r2SCAN run on cubic germanium (Fd3̄m), 60° perfect dislocation, Burgers vector 1/2⟨110⟩, line along ⟨110⟩, glide plane (111), core structure: glide set, with a 5/7 ring and its core atoms paired along the line, dipole array with cores 20 Å apart (remark: not checked against measurements; the cell has little or no gap, so it may not be converged) finished: shortest Ge-Ge bond length at the dislocation core = 2.38 Å, upper limit of the germanium–germanium bond lengths at the core = 2.67 Å